DFT results

At the DFT-HSE06 level, Ag2NaPoF (space group #123) (remark: doubtful: it includes the strain energy of another functional's geometry) shows a formation energy referenced to the Pm-3m phases of Na3PoF and Ag3PoF of -33.69 meV per atom.
At the DFT-r2SCAN level, manganese lead silicide (Mn10PbSi) (space group #12) shows a density of electronic states g(E) within roughly 0.4 eV on either side of the Fermi level of 0.691 states/eV per atom, a spin polarization ratio near the Fermi energy of -36.12 % and a highest spin moment of any atom of 3.935 μB.
According to PBEsol+DMFT, ScMn3Pb2 intermetallic (space group #164) (remark: not the ground state) has a largest lasting magnetic moment of any d shell in the paramagnetic regime of 3.113 μB and a largest instantaneous d-shell moment m_inst of 3.381 μB.
At the DFT-PBEsol level, Au5Ag (space group Cmmm) (-1% uniaxial strain along [010]) shows a lowest zone-centre optic mode frequency (negative when imaginary) of 70.41 cm⁻¹.
At the DFT-r2SCAN level, TiCd2Se2S2 (space group #42) shows an enthalpy of formation of -0.95 eV per atom.
At the DFT-HSE06 level, Sr2SeH2 (space group I4/mmm) (+6.75% shear strain between [110] and [001]) shows a theoretical energy gap of 3.13 eV.
At the DFT-HSE06 level, AgAuAl2Se4 (space group I-4) shows an electron effective mass m* of 0.14 m_0.
At the DFT-PBEsol level, Al2CuAsTe2 (space group #119) (remark: doubtful) shows a direction-averaged optical dielectric constant of 10.19 and a directionally averaged long-wavelength refractive index of 3.192.
According to PBEsol+D3(BJ), MgZn3Se4 (space group Pm) has a mean atomic volume of 23.2 A^3/atom.
According to DFT-r2SCAN, Al6GaBN8 (space group #115) (+2% biaxial strain parallel to (001), zero out-of-plane strain) has an E_strain of 11.45 meV per atom and an average in-plane stress (tensile positive) of 9.287 GPa.
At the HISS+SOC level, sodium silver bromide (Na2AgBr3) (space group #71) (cell parameters taken from Na2AgCl3) shows a theoretical direct band gap of 5.114 eV.
According to DFT-r2SCAN, titanium vanadium tantalum carbide (TiVTa2C4) (space group #10) has a density of electronic states g(E) within roughly 0.2 eV on either side of the Fermi level of 0.400 states/eV per atom.
At the DFT-PBEsol level, Ti2CSi (space group #194) shows an enthalpy of formation of -0.90 eV per atom.
At the rVV10 level, MnF2Cl2 (space group P2/c) (at 4.5 GPa) shows a lowest zone-centre optic mode frequency (negative when imaginary) of 88.59 cm⁻¹.
At the r2SCAN+D3(BJ) level, Cu4Ta3NbO12 (space group C2) shows a mean atomic volume of 13.4 A^3/atom.
At the DFT-r2SCAN level, barium copper silver oxide (Ba2Cu3AgO4) (space group #12) (-1% axial strain in the [010] direction) shows a mean atomic volume of 16.9 A^3/atom.
At the PET-OMAD-S (machine-learned potential) level, calcium copper silicide (Ca2CuSi) (space group #225) shows a lowest zone-centre optic mode frequency (negative when imaginary) of 70.46 cm⁻¹.
At the optPBE-vdW level, ordered Mg0.5Cd0.5Se0.25Te0.75 (space group #42) (remark: without LO-TO splitting) shows an ω_max(Γ) of 262 cm⁻¹.
According to DFT-r2SCAN, copper tin lead telluride (Cu4SnPbTe6) (space group #8) has a mean atomic volume of 29.2 A^3/atom.
According to DFT-r2SCAN, NbZrGe2Sb2 (space group #99) ((001) plane strained biaxially by -3%) has a strain perpendicular to the (001) plane of 1.837 %.
According to DFT-PBEsol, barium cadmium bismuth arsenide (Ba4Cd2BiAs3) (space group #8) has a polycrystalline shear wave velocity of 1.847 km/s and a Debye characteristic temperature from elastic data of 190.5 K.
At the DFT-r2SCAN level, RhNi3 intermetallic (space group #139) (cell parameters taken from CoNi3) shows a magnetic moment per atom of 0.76 μ_B/atom.
According to DFT-PBEsol, Rb3KSe2 (space group P-4m2) has a Debye characteristic temperature from elastic data of 147.9 K.
At the PET-OMAD-S (machine-learned potential) level, tantalum gallium silicide (Ta2GaSi) (space group #160) (remark: doubtful: it relaxed to a cell whose proportions differ from the given one's by over 8%) shows a lowest zone-centre optic mode frequency (negative when imaginary) of 149.9 cm⁻¹.